DFT results

Task: estimate the DFT (r2SCAN) result for a Hf monovacancy in monoclinic hafnium oxide (space group P2$_1$/c) (spin-polarized, total moment 1 μB at charge state -3 and 0 μB at charge state -4) (remark: one charge is never the lowest (negative U); from an extrapolated curve; such values missed their lab check).
Answer: relaxation energy (charge -3, from the geometry of charge -4) 0.85 eV and Huang Rhys factor (charge -3, from the geometry of charge -4) 25